At the PBE+D3(BJ)-ATM level, hexagonal KSrCO3F (P-6m2) shows a static dielectric constant ε0 of 11.

At the r²SCAN level, CrP (Fm-3m) (remark: doubtful: it includes the strain energy of another functional's geometry) shows an energy per atom referenced to the Pnma structure of -183.1 meV atom⁻¹.